DFT results

WC gives L12 TaCo3 (Pm-3m) a computed electronic band gap of 0.00 eV.